DFT results

According to HSE, substitutional S on the Si site (S_Si) in 4H-SiC (k configuration on the Si sublattice, M(q = +1) = 1 μ_B, M(q = 0) = 0 μ_B) (remark: the same atoms are lower as another defect; such values missed their lab check) has a reorganization energy in charge state +1, from the optimized geometry of charge state 0 of 0.44 eV, a Huang–Rhys factor in charge state +1, starting from the geometry of charge state 0 of 6.8, an effective vibrational energy ħΩ of the charge +1 state along the +1/0 configuration coordinate of 58 meV, a reorganization energy in charge state 0, from the optimized geometry of charge state +1 of 0.43 eV, a Huang–Rhys factor in charge state 0, starting from the geometry of charge state +1 of 6.4 and an effective vibrational energy ħΩ of the charge 0 state along the +1/0 configuration coordinate of 59 meV.